Simulation summary

PBEsol run on tetragonal Ag3Cu7 (110) surface in P4/mmm, slab thickness = 6.0 Å finished: work function = 4.71 eV
PBEsol run on LaNi4Zn2 in I4/mmm, (100) surface, 9.3 Å film finished: work function = 4.14 eV